DFT results

At the EAM (force field) level, the (001) surface of Zr2Ag (I4/mmm) (6.1 Å film) shows a surface energy γ of 1.95 J m⁻².
At the PW91 level, a nanosheet of Al2 Ga4 S1 Se5 (remark: doubtful) shows a VBM depth below vacuum of 6.02 eV.
At the MACE-MPA-0 (machine-learned potential) level, a neutral vacancy on the Ti sublattice in Co7 Ge6 Ti4 (Im-3m) (34-atom host supercell, chemical potentials taken from the elemental phases) shows a formation energy E_f of 2.72 eV.
According to PBE, a neutral vacancy on the S sublattice (site 3 of 4) in Hf3 S8 Zr1 (C2/m) (24-atom host supercell, chemical potentials taken from the elemental phases) (remark: doubtful: it includes the strain energy of another functional's geometry) has a formation energy E_f of 3.81 eV.